First-principles data

When the loss of one I atom from adsorbed SiHI to the Ni/Si-terminated NiSi(111) surface, leaving SiH* and I* is calculated with rev-vdW-DF2 (remark: this method missed its lab check), the barrier height from the adsorbed reactant to the transition state is 0.34 eV.
When solid Ni(C12H28NP2Te)2 (C12H28NP2Te has SMILES CC(C)P(N=P([Te-])(C(C)C)C(C)C)C(C)C) (molecular solid, space group: P-1, formula units per primitive cell: 1) is calculated with r²SCAN-D4//rev-vdW-DF2 (remark: the same calculation in rev-vdW-DF2 missed its lab check on differences between like compounds), the static sublimation energy without vibrational contributions is 177.9 kJ/mol, the Δ_subH at 298 K is 174.5 kJ/mol and the D4 term of the sublimation energy excluding zero-point and thermal effects is 126.2 kJ/mol.
We ran PBEsol (partly with r²SCAN force constants) + T-matrix and Boltzmann transport on Mo incorporated on the C sublattice in 4H-SiC (4H, C h-site, q = 0, off-site relaxed Mo, akin to an interstitial plus adjacent vacancy, directional average) (remark: the same calculation in r2SCAN missed its lab check; rough, as it's largely extrapolated to long waves; from a small supercell, whose images affect the defect strongly) and found that its 300 K lattice thermal conductivity at a defect density of 1E21 cm-3 is 46.5 W/mK.
We ran harmonic transition-state theory on optB88-vdW//rev-vdW-DF2 on SiICH3(a) → SiCH3(a) + I(a) on the Si-terminated (112) face of the tetragonal polymorph of MoSi2 (remark: the same calculation in rev-vdW-DF2 missed its lab check on barriers; the saddle is mainly another motion than the bond's breaking) and found that its log10 of the forward rate constant in s⁻¹ at 200 °C is 11.0, its log10 of the forward rate constant in s⁻¹ at 300 °C is 11.2 and its log10 of the forward rate constant in s⁻¹ at 400 °C is 11.4.
When Cu at the (11-22)[1-100] symmetric tilt grain boundary in hcp Ru (one solute atom per 0.95 nm²) is calculated with GGA-PBEsol (remark: only its sign in r2SCAN was checked against measurements), the Rice-Wang embrittlement energy per solute atom, signed negative for embrittlers and positive for cohesion enhancers, solute at its lowest-energy site on either fracture surface is -1.01 eV.
When gaseous CuCl (10 Pa diluted in 100 Pa N2) is calculated with ωB97M-V//PBE0-D3(BJ) (remark: not checked against measurements; unsure, as CCSD(T) disagrees), the log10 of the equilibrium share of formula units existing as monomer at 100 °C is -17.0, the log10 of the equilibrium share of formula units existing as monomer at 200 °C is -11.6, the log10 of the equilibrium share of formula units existing as monomer at 300 °C is -8.2 and the log10 of the equilibrium share of formula units existing as monomer at 400 °C is -5.9.
We ran HSE06 on r²SCAN geometries on an In atom (bonded to 5 O; 3.99 Å from the defect) at an O vacancy (charge +2; the missing O was bonded to 1 In, 1 Ga and 2 Zn; nearest metals In at 2.3 Å, Zn at 2.4 Å, Zn at 2.5 Å, Ga at 3.1 Å and Zn at 3.2 Å) in amorphous In-Ga-Zn oxide (In:Ga:Zn = 4:1:1) (remark: such values missed their lab check, which had only other elements; a learned potential made the glass; includes a lasting rearrangement of the glass) and found that its ¹¹⁵In NQCC (C_Q) is -271 MHz.
When an adlayer of NH on Ni-terminated δ-Ni2Si(100) (axes b < a < c) (1.05 nm² cell) is calculated with rev-vdW-DF2 (remark: not checked against measurements; the surface itself rearranges; lies above a mixture of thinner and denser layers in rev-vdW-DF2), the ΔEf per adsorbate at 9.6 nm^-2 vs. NH3(g) and H2(g), mean is 0.38 eV.
We ran scalar-relativistic r²SCAN on a free pair of neutral cobalt and rhodium atoms (spin-polarized (unrestricted), lowest state found) and found that its N↑ − N↓ at 1.6 Å separation is 4, its N↑ − N↓ at 1.8 Å separation is 4 and its N↑ − N↓ at 2 Å separation is 4.
We ran ωB97X-D3(BJ) on gaseous WH2Cl4⁻ (doublet, anion of: tetrachlorodihydridotungsten) and found that its charge on the W atom from Hirshfeld population analysis (HPA) is 0.30 e, its Hirshfeld atomic charge of each H is -0.08 e, its Hirshfeld atomic charge of each Cl is -0.29 e, its unpaired spin population on tungsten from Hirshfeld analysis is 0.81, its Hirshfeld ρs per H atom is 0.01 and its min. Hirshfeld spin on one Cl atom is 0.00.
When the reaction Al(C2H5)2* + RuF5* → Al(C2H5)2F* + RuF4* on Al-terminated RuAl(100) is calculated with harmonic transition-state theory on r²SCAN+rVV10//rev-vdW-DF2 (remark: the same calculation in rev-vdW-DF2 missed its lab check on barriers), the log10 kb (s⁻¹ per site, unit coverages) at 300 °C is -13.6.
When Lu-substituted polar orthorhombic Hf0.5Zr0.5O2 with Lu on 12.5% of cation sites and 3.12% of the O sites vacant to compensate it (unstressed, disorder represented by a single Hf14Zr14Lu4O62 quasirandom cell) is calculated with HSE06, the mean strain-clamped static permittivity, electronic plus ionic is 24.0, the εa at fixed strain (static, long axis) is 19.9, the low-frequency dielectric constant along [010], clamped cell is 23.7 and the static k value along the polar c axis at fixed strain is 28.4.
We ran PBEsol + a Boltzmann size-effect model on PdAl2 in Fm-3m, No. 225 (grain-boundary-free, perfectly rough surfaces (p = 0), orientationally averaged) (remark: not checked against measurements; its bulk resistivity comes from a calculation that missed its lab check) and found that its ρ_film (5 nm, 295 K) is 13.3 uOhm cm, its ρ_film (10 nm, 295 K) is 9.75 uOhm cm, its ρ_film (20 nm, 295 K) is 7.83 uOhm cm and its ρ_film (50 nm, 295 K) is 6.68 uOhm cm.
When an O atom (bonded to 1 In, 2 Ga and 1 Zn; to 1 In and 2 Ga without the defect; 2.78 Å from the defect) at an O vacancy (charge 0; the missing O was bonded to 2 In, 1 Ga and 1 Zn; nearest metals Ga at 1.6 Å, In at 1.7 Å, Zn at 2.1 Å, In at 2.5 Å and In at 3.5 Å) in amorphous In-Ga-Zn oxide (In:Ga:Zn = 2:3:1) is calculated with r²SCAN (remark: such values missed their lab check; a learned potential made the glass), the C_Q(¹⁷O) is 3.41 MHz and the ηQ is 0.66.
When the reaction SiF(CH3)3* → Si(CH3)3* + F* on W(110) is calculated with harmonic transition-state theory on RPBE//rev-vdW-DF2 (remark: the reactant is unbound in this method, so this means little), the log10 of the forward rate constant in s⁻¹ at 200 °C is 0.6, the log10 of the forward rate constant in s⁻¹ at 300 °C is 2.5 and the log10 of the forward rate constant in s⁻¹ at 400 °C is 3.8.
When the reaction SiCl3(NiPr2)⁺(g) → SiCl2(NiPr2)⁺(g) + Cl(g) is calculated with ωB97M-V//ωB97X-D3(BJ) (remark: not checked against measurements), the E_diss at 0 K is 2.91 eV.
When Be-doped wurtzite Zn0.67Mg0.33O with Be on 8.33% of cation sites (unstressed, disorder represented by a single Zn28Mg16Be4O48 quasirandom cell) is calculated with HSE06 (remark: not checked against measurements), the unit-cell parameter a is 3.210 angstrom and the cell length c is 5.103 angstrom.
When H_i in a-InGaZnO4 (realization no. 2 of the 168-atom cell) is calculated with HSE06 + transition-state theory with r²SCAN prefactors (remark: a learned potential made the glass; the activation energy is too high, to judge by measurements), the diffusion activation energy of the defect (charge state +1, 100–400 °C) is 1.08 eV and the log₁₀(D₀ / cm² s⁻¹) for charge state +1, 100–400 °C is -1.9.
We ran r²SCAN on HSE06 geometries on the complex formed by Ge incorporated on the Al sublattice and an O vacancy in sapphire (Al2O3) (charge -2, spin 1/2, about C1 symmetry, nucleus: Al with 5 O at 1.84 to 2.03 Å, 2.68 Å from the atom with the most spin) and found that its ²⁷Al quadrupolar coupling constant is -4.47 MHz and its spin density integrated over the atom's Voronoi cell is 0.058 electrons.
We ran ωB97M-V/SMD//B3LYP-D4 on the third transition state in the aqueous cleavage of the Zn-O bond of Zn(OH)(H2O)2-OGa(OH)2(H2O) (a cluster model of an oxide of In, Ga, Zn or Sn, such as IGZO or ITO) by HF2⁻ (3 further explicit waters, etchant at 1 mol/L, a path on which the metal first binds the new group; at this point: Zn-O breaks) and found that its Wiberg bond index (WBI) for the Zn-O bond to the departing group is 0.04, its q_IAO(central Zn) is 1.58 e and its IAO atomic charge on the departing O atom is -0.91 e.
When the (0001) facet of Ti5Si3, Si/Ti-terminated, with adsorbed CHC (surface cell area 1.44 nm²) is calculated with optB88-vdW//rev-vdW-DF2 (remark: not checked against measurements; its magnetic state may differ from rev-vdW-DF2's), the ΔEf per adsorbate at 4.2 nm^-2 vs. CH4(g) and H2(g), mean is 2.06 eV.
When a free pair of neutral vanadium and tungsten atoms (lowest state found, E(AB) − E(A) − E(B)) is calculated with scalar-relativistic Hartree-Fock (remark: not checked against measurements; lacks spin-orbit coupling, which matters here), the pair interaction energy at an interatomic distance of 1.6 Å is 9.103 eV, the pair interaction energy at an interatomic distance of 1.8 Å is 4.720 eV and the pair interaction energy at an interatomic distance of 2 Å is 2.625 eV.
We ran r²SCAN+rVV10 on the Pt(111)/w-Al0.67Sc0.33N(0001)/Pt(111) capacitor in short circuit (8 cation planes thick, ordered alloy with zigzag chains of the rarer cation, fcc Pt strained to fit the film, abrupt single-domain model, with Si in place of all the outermost cations at its top interface, polarized away from the top interface, at the interface that the polarization points toward) (remark: not checked against measurements) and found that its d(outermost film cations–first electrode plane) is 2.41 angstrom, its corrugation of the electrode plane nearest the film is 0.09 angstrom, its electrode Bader charge (half nearest the interface) is -5.27 e/nm², its ⟨q_Bader⟩ of the film's outermost N atoms is -2.18 e and its maximum vertical offset Δz of the film's N from its outermost cations (positive toward the electrode) is -0.45 angstrom.
We ran ωB97M-V//ωB97X-D3(BJ) on the Al(CH3)3···Si(NH2)4 reactant complex leading to Al(NHSi(NH2)3)(CH3)2 and CH4 in the gas phase (singlet; second reactant: a molecular model of an amino group; surface modeled: silicon nitride) (remark: not checked against measurements) and found that its relative enthalpy ΔH at 298 K (isolated reactants taken as zero) is -104.4 kJ/mol.